Calculated properties

[r²SCAN with HSE06 band edges] cubic ordered Mg0.125Zn0.875Se (F-43m), niobium on the zinc site, chemically ordered alloy, 4b site, 4 Se neighbors, mean bond length 2.47 Å (remark: less sure for a partly filled d or f shell; the host's gap may be too narrow): transition level above valence band (+2/+1) = 0.55 eV, transition level below conduction band (+2/+1) = 1.94 eV
[DFT-r2SCAN] cubic ordered Ga0.25Al0.75P (P-43m), zirconium on the gallium site, alloy with an ordered atomic arrangement: distance from the Zr atom to its nearest neighbour, P (charge +1) = 2.53 Å, displacement of the Zr atom from the lattice site (charge +1) = 0.02 Å, distance from the Zr atom to its nearest neighbour, P (charge 0) = 2.53 Å, displacement of the Zr atom from the lattice site (charge 0) = 0.01 Å
[DFT-PBEsol] bare Rh(111), band of the antisymmetric Ti-Cl stretch of Cl bonded to Rh and Ti (one mode per cell) at the reacting site after the step TiCl4 → TiCl3* + Cl*, 1.0 nm² cell (remark: the product may have lower forms): mean length of the stretching bonds = 2.301 Å
[RPBE on rescaled r²SCAN geometries] an extra Ar atom in amorphous TiSi, in one cell, at the highest saddle of the easiest endless path, with nearby atoms Ti 2.28, Ti 2.30, Ti 2.79 Å away, without zero-point energy (remark: not checked against measurements; for H in metallic glasses such barriers are mostly above the measured ones; a learned potential made the glass): activation energy of permeation (per atom, from Ar gas) = 7.35 eV
[transition-state theory with Eckart tunneling on CCSD(T)//ωB97X-D3(BJ)] metathesis reaction SiH2F2 + AlH3 → SiH3F + AlH2F in the gas phase (remark: not checked against measurements; overstated, as the saddle lies below the reactants): log10 of the rate constant in cm³ molecule⁻¹ s⁻¹ (100 °C, high-pressure limit) = -13.0, log10 of the rate constant in cm³ molecule⁻¹ s⁻¹ (200 °C, high-pressure limit) = -13.1, log10 of the rate constant in cm³ molecule⁻¹ s⁻¹ (300 °C, high-pressure limit) = -13.0, log10 of the rate constant in cm³ molecule⁻¹ s⁻¹ (400 °C, high-pressure limit) = -13.0
[r²SCAN molecular dynamics] monoclinic HfO2(-111) after fluorination to a coverage of 18.3 F/nm², one impact of a neutral 25 eV He atom, perpendicular impact on a slab at 0 K, lateral offsets of 1.14 Å from F lying 1.0 Å above the uppermost host atom and 1.30 Å from Hf lying 0.5 Å below it, depth positive below that atom (remark: the total energy wasn't well conserved; one trajectory, not a mean): kinetic energy of the slab (at 312.8 fs) = 4.85 eV
[rev-vdW-DF2 on r²SCAN+rVV10 geometries] one Se atom on free-standing monolayer h-BN with a vacancy cluster of one N and its three nearest neighbours (remark: barely checked against measurements): binding energy (at its deepest site, against the free atom, positive if bound) = 5.06 eV
[r²SCAN ΔSCF] alpha-quartz SiO2 (P3221), nitrogen–zirconium defect pair (N_O–Zr_Si), charge +1, atom: Zr with 6 O at 1.91 to 2.66 Å and 1 N at 2.06 Å, part of the defect (remark: such values missed their lab check, which had only other elements): core-level Zr 3d binding-energy shift (relative to Zr on Si's site at charge 0) = 1.15 eV, initial-state part of the Zr 3d shift (relative to Zr on Si's site at charge 0) = 1.55 eV, final-state (screening) part of the Zr 3d shift (relative to Zr on Si's site at charge 0) = -0.40 eV
[r²SCAN on HSE06 geometries] α-Al2O3, chlorine–fluorine defect pair (Cl_O–F_O), charge -1, spin 1/2, about C1 symmetry, nucleus: F with 3 Al at 1.80 to 2.03 Å and 1 O at 2.06 Å, part of the defect, 1.8 Å from the atom with the most spin (remark: this charge is never the stable one): net spin on the atom (in its Voronoi cell) = 0.048 electrons
[DFT-HSE06] a Ga vacancy near the interface of pseudomorphic Al0.25Ga0.75N on GaN(0001), 6.1 Å into the Al0.25Ga0.75N from interface 2, the N face, (000-1), of GaN against Al0.25Ga0.75N, at a site bonded to 4 N (remark: one site in one model; one charge is only metastable; the defect moves or rebonds away from this site; includes a wider rearrangement of the stack; not converged with the cell's size; this method missed its lab check): transition level above valence band of GaN (+4/+3) = -0.03 eV, transition level below conduction band of GaN (+4/+3) = 3.24 eV, transition level above valence band of Al0.25Ga0.75N (+4/+3) = 0.24 eV, transition level below conduction band of Al0.25Ga0.75N (+4/+3) = 3.47 eV
[RPBE on r²SCAN geometries] hexagonal TaSi2 (P6222), niobium interstitial defect (remark: not checked against measurements): solution energy (against bulk Nb) = 5.14 eV
[DFT-PBEsol] NbAl3 (I4/mmm), D022 structure, in compression along [001], other stresses relaxed: true compressive stress (at 0.8% compressive strain) = 2.18 GPa, true compressive stress (at 2% compressive strain) = 5.57 GPa, true compressive stress (at 4% compressive strain) = 11.4 GPa, true compressive stress (at 6% compressive strain) = 17.5 GPa, true compressive stress (at 8% compressive strain) = 23.6 GPa, true compressive stress (at 10% compressive strain) = 29.2 GPa
[optB88-vdW on rev-vdW-DF2 geometries] clean ZrN(100) surface, ordered monolayer of the amine C8H19N (R-NH2 → RNH2*, R = octyl), 3.18 × 10¹⁴ molecules/cm², 1 per cell (remark: not checked against measurements): reaction energy per molecule (from the uncoated surface and the gas, negative if favourable) = -1.89 eV
[PBEsol on HSE06 geometries] amorphous Al2O3 film on amorphous In3GaZn2O8, O vacancy with added N (charge +1; 7.0 Å into the amorphous In3GaZn2O8 from the interface; nearest its centre are N at 0.0 Å, O at 1.5 Å and In at 2.2 Å) in a stack (remark: atoms' shifts narrowly missed their lab check; one small model of the interface; includes a wider rearrangement of the stack): initial-state O 1s binding-energy shift caused by the defect (one atom 3.4 Å from the defect's centre, the 3rd highest in value of 3 sorts there) = 0.12 eV, initial-state O 1s binding-energy shift caused by the defect (one atom 3.4 Å from the defect's centre, the 2nd highest in value of 3 sorts there) = 0.32 eV, initial-state O 1s binding-energy shift caused by the defect (one atom 3.4 Å from the defect's centre, the highest in value of 3 sorts there) = 0.44 eV
[rev-vdW-DF2] solid C15H30N3O6Sb (SMILES CCN(CC)C(=O)[O][Sb]([O]C(=O)N(CC)CC)[O]C(=O)N(CC)CC), molecular crystal, sp. gr. R-3, Z(primitive) = 2 (remark: this method missed its lab check on differences between like compounds): change in zero-point energy on sublimation = -8.4 kJ/mol
[DFT-r2SCAN] MgO, copper interstitial defect, charge state +2, 1 unpaired electron: distance from Cu to O (the 2 nearest O) = 1.80 Å, stretching force constant between Cu and O (the 2 nearest O) = 18.2 eV/Å², distance from Cu to O (the 3rd to 4th nearest O) = 2.03 Å, stretching force constant between Cu and O (the 3rd to 4th nearest O) = 3.6 eV/Å², distance from Cu to Mg (the 2 nearest Mg) = 2.17 Å, stretching force constant between Cu and Mg (the 2 nearest Mg) = 9.8 eV/Å²